B1 MgO, $\mathrm{C_{i}}$, charge +4
functional: hybrid DFT (HSE06)
separation between the carbon atom and each of its 4 nearest oxygen atoms: 1.40 Å
C–O stretching force constant for the 4 nearest O neighbors: 13.0 eV/Å²
separation between the carbon atom and each of its 4 nearest magnesium atoms: 2.19 Å
C–Mg stretching force constant for the 4 nearest Mg neighbors: 7.9 eV/Å²